First-principles data

α-cristobalite SiO2(101) with 4.9 single silanols per nm², band of the O-H stretch of weakly hydrogen-bonded OH bonded to Mo and Si (one mode per cell) at the reacting site after the step O-MoOCl3* + H → O-MoOCl2* + HCl (earlier: MoOCl4 binds at O-H and loses Cl as HCl), 1.6 nm² cell
functional: r2SCAN+rVV10
remark: the product may have lower forms
mean length of the stretching bonds: 0.975 Å
Cartesian force constant between the bond's two atoms (along the bond): 44.5 eV/Å²
hydrogen-bond length from H to O: 2.35 Å